{"compound": "NbWGe2Si2", "space_group": "Cmmm", "method": "SCAN", "remark": "doubtful: it includes the strain energy of another functional's geometry", "formation enthalpy [eV per atom]": -0.22}
{"compound": "HfSTe", "system": "ultrathin sheet, 180°-twisted bilayer, Te-on-Te stacking", "method": "LDA (VWN)", "computed bandgap [eV]": 0.00}